Calculated properties

Q: What does r2SCAN+rVV10 give for C₂₅H₃₂N₂O₇ (P1)?
A: The electron mass 3° off the a-axis is 49 m0.

Q: What does r2SCAN+U give for NiTiMoO₆ (P4₂nm)?
A: The m_e* (∥ ab) is 3.2 m0 and the electron effective mass along [001] is 1.4 m0.

Task: estimate the r2SCAN result for Sc₂RuInC (P4/mmm).
Answer: lightness (L*) 74, redness (a*) 6, CIELAB b* (+ yellow, − blue) 0.00 and chroma C* 6

Task: estimate the r2SCAN result for V4Mn5Al (P4/mmm).
Answer: average V Bader charge 0.57 e, average Mn Bader charge -0.55 e and average Al Bader charge 0.47 e

Task: estimate the r2SCAN result for La₃Mg₃PtAu₂ (P-62m).
Answer: bare intraband plasma frequency ħω_p 3.63 eV, minimum unscreened ħω_p over polarizations 3.32 eV, lowest plasmon frequency 11.21 eV, plasmonic figure of merit −ε′/ε″ at 633 nm 0.56, percentage of solar radiation absorbed by an opaque slab 37 % and visible light transmittance of a 10 nm film 32 %

Q: What does r2SCAN give for CaIrIn₄ (Pmma)?
A: The D(E_F) is 0.21 per eV per atom.

Q: What does r2SCAN give for Ti₃Co₄In (P4/mmm)?
A: The 400–700 nm absorption cross section per volume of a sphere in water in the small-particle limit is 8.3 μm²/μm³ and the 700–1350 nm absorption cross section per volume of a sphere in water in the small-particle limit is 3.3 μm²/μm³.

Task: estimate the r2SCAN+rVV10 result for C₃₄H₂₆F₂N₁₀O₄Pd (P-1).
Answer: volume per atom 10.0 Å³/atom